Simulation summary

* L10 VIr, +5.4% shear strain between [110] and [001]: MACE-MPA-0 (machine-learned potential) (remark: without LO-TO splitting) highest optical phonon frequency at Γ 225 cm-1
* InGeSb (space group Cm), on the lattice of InGeBi: SevenNet-0 (machine-learned potential) (remark: doubtful: it relaxed to a cell whose proportions differ from the given one's by over 8%) wavenumber of the lowest-lying optical phonon at the Brillouin zone centre (negative if imaginary) 41.36 cm-1
* Al4CO4 (space group Cmc2_1), -0.5% biaxial strain in the (001) plane: HSE06+BSE index of refraction n at a wavelength of 589 nm accounting for electron-hole attraction 1.903 [expt.: unstrained Al4CO4 (orthorhombic): refractive index 2.01 (at 589 nm, greatest principal value)]
* Mo2RuNi (space group P4/mmm): DFT-r2SCAN 300 K lattice-scattering resistivity in the basal plane 13.64 μΩ·cm, e-ph resistivity at 300 K (I ∥ c) 12.32 μΩ·cm, total EPC strength λ 0.546, electronic mean free path at T = 300 K 6.998 nm
* Cu2GeTe3 (space group Imm2), -1.5% uniaxial strain along [001]: r2SCAN+SOC average volume per atom 26.8 A^3/atom
* LuMn2O6 (space group P-31m): DFT-PBEsol net spin moment 0.56 μ_B/atom
* ordered Sn0.25Si0.75 (space group P-3m1), +1.5% uniaxial strain along [0001]: PBE0 calculated energy gap 1.02 eV
* InAl2P2N (space group Imm2): PET-OMAD-S (machine-learned potential) modulus of rigidity (Hill average) 45.95 GPa, Young's modulus (Voigt–Reuss–Hill average) 118.9 GPa, VRH Poisson's ratio 0.294, empirically estimated Vickers hardness 6.938 GPa, polycrystalline longitudinal elastic wave velocity vl 6.508 km/s, aggregate shear-wave velocity VS 3.515 km/s
* NaLa2RbTe4 (space group P2/m): DFT-HSE06 formation energy -1.64 eV per atom
* BaHBrCl (space group Pm), at 1 GPa: DFT-PBEsol wavenumber of the lowest-lying optical phonon at the Brillouin zone centre (negative if imaginary) 47.08 cm-1
* Nb4InB2P (space group P-6m2): DFT (LDA) average DOS within approximately ±0.2 eV of the Fermi level 0.232 states/eV per atom
* Rb2CdF4 (space group I4/mmm): DFT-r2SCAN hole effective mass (harmonic mean over directions) 1.006 m_e